DFT results

| compound | symmetry | theory | bulk modulus K [GPa] |
|---|---|---|---|
| ordered Sc$_{0.5}$Al$_{0.25}$Ga$_{0.25}$N | R3m, no. 160 | PET-OMat-S (machine-learned potential) | 203 |